Simulation summary

one N atom replacing one O atom in amorphous In-Ga oxide (In:Ga atomic ratio 1:2), at an O site originally bonded to Ga at 1.81 Å, Ga at 1.86 Å, In at 2.06 Å
functional: DD-PBE0
remark: a learned potential made the glass; not checked against measurements, and a related check on crystals missed; one site in one model
(+/-) defect level below the bottom of the conduction band: 1.42 eV
(+/-) defect level above the top of the valence band: 2.49 eV

an O vacancy in amorphous In-Ga-Zn oxide (In:Ga:Zn = 1:1:2), mean over 5 sites with 2 Ga + 1 Zn around the O site
functional: HSE
remark: a learned potential made the glass; not checked against measurements; the RPA puts such levels lower in energy; some of its traps are shallow in r2SCAN, and may ionise in a larger cell
CTL (+2/0) depth from the CBM, including any downhill hop at each charge: -0.05 eV

one N atom replacing one O atom in amorphous In-Ga oxide (In:Ga atomic ratio 1:1), at an O site originally bonded to Ga at 1.82 Å, In at 2.03 Å, Ga at 2.11 Å
functional: r²SCAN
remark: a learned potential made the glass; not checked against measurements, and a related check on crystals missed; a single hole may be bound too weakly; one site in one model; includes a lasting rearrangement of the glass
(+/0) defect level below the bottom of the conduction band: 0.47 eV
(0/-) defect level below the bottom of the conduction band: 0.68 eV
(+/0) defect level above the top of the valence band: 1.27 eV
(0/-) defect level above the top of the valence band: 1.06 eV

oxygen interstitial (O_i) in amorphous In-Zn oxide with In:Zn = 1:1, at a site where it rests at charge 0 as a peroxide ion, with O bonded to Zn at 2.04 Å, In at 2.19 Å, In at 2.21 Å, and O bonded to Zn at 2.16 Å, In at 2.23 Å
functional: HSE06 (relaxed in HSE06)
remark: a learned potential made the glass; not checked against measurements, and a related check on crystals missed; the RPA puts such levels lower in energy; one site in one model
(0/2-) defect level below the bottom of the conduction band: 0.62 eV

one N atom replacing one O atom in amorphous Ga-Zn oxide (Ga:Zn atomic ratio 1:5), at an O site originally bonded to Ga at 1.80 Å, Ga at 1.82 Å, Zn at 1.96 Å
functional: DD-PBE0
remark: a learned potential made the glass; not checked against measurements, and a related check on crystals missed; a single hole may be bound too weakly; one site in one model
(0/-) defect level below the bottom of the conduction band: 1.10 eV
(0/-) defect level above the top of the valence band: 2.56 eV

interstitial H in amorphous In-Ga oxide (In:Ga = 1:5), 180-atom sample no. 1
functional: DD-PBE0
remark: a learned potential made the glass; not checked against measurements
E$_c$ − E(+1/-1) between the ground-state sites of the two charge states (q = -1: hydride only): 0.00 eV
trap depth below E$_C$ of the (+1/-1) level, with the energetically preferred site taken for each charge: 0.08 eV

interstitial O in a non-crystalline In-Ga-Zn mixed oxide (In:Ga:Zn = 2:1:1 by moles of metal), at a site where it rests at charge 0 as a peroxide ion, with O bonded to In at 2.25 Å, In at 2.27 Å, In at 2.28 Å, and O bonded to In at 2.15 Å, In at 2.59 Å
functional: HSE
remark: a learned potential made the glass; not checked against measurements, and a related check on crystals missed; the RPA puts such levels lower in energy; one site in one model
(0/2-) defect level below the bottom of the conduction band: 1.24 eV

single O$_2$ molecule in an interstitial position in amorphous 2:1 Ga-Zn oxide, at a site beside a void where it rests at charge 0 as a triplet O2 molecule, with O bonded to no metal, and O bonded to no metal
functional: HSE
remark: a learned potential made the glass; not checked against measurements, and a related check on crystals missed; one site in one model
(0/2-) defect level below the bottom of the conduction band: 0.61 eV
(0/-) defect level below the bottom of the conduction band: 0.53 eV
(-/2-) defect level below the bottom of the conduction band: 0.69 eV

chlorine incorporated in place of oxygen in the amorphous InGaZnO$_4$ network, at an O site originally bonded to Ga at 1.92 Å, Zn at 1.94 Å, Zn at 1.99 Å, Zn at 2.06 Å
functional: HSE06 (relaxed in HSE06)
remark: a learned potential made the glass; not checked against measurements; one site in one model
(+/-) defect level below the bottom of the conduction band: -1.15 eV

fluorine incorporated in place of oxygen in the amorphous In$_2$O$_3$ network, at an O site originally bonded to In at 2.17 Å, In at 2.18 Å, In at 2.29 Å, In at 2.37 Å
functional: HSE
remark: a learned potential made the glass; not checked against measurements; one site in one model
(+/-) defect level below the bottom of the conduction band: -1.52 eV

interstitial O$_2$ in an amorphous In–Ga–Zn oxide with atomic ratio In:Ga:Zn = 1:1:4, at a site beside a void where it rests at charge 0 as a triplet O2 molecule, with O bonded to Zn at 2.44 Å, and O bonded to no metal
functional: HSE06 (relaxed in HSE06)
remark: a learned potential made the glass; not checked against measurements, and a related check on crystals missed; one site in one model
(0/2-) defect level below the bottom of the conduction band: 0.71 eV
(0/-) defect level below the bottom of the conduction band: 1.06 eV
(-/2-) defect level below the bottom of the conduction band: 0.36 eV

N_O in amorphous In-Ga-Zn-O (In:Ga:Zn = 2:1:2), at an O site originally bonded to Ga at 1.80 Å, Zn at 1.96 Å, In at 2.10 Å
functional: DD-PBE0
remark: a learned potential made the glass; not checked against measurements, and a related check on crystals missed; one site in one model
(+/-) defect level below the bottom of the conduction band: 1.21 eV
(+/-) defect level above the top of the valence band: 1.89 eV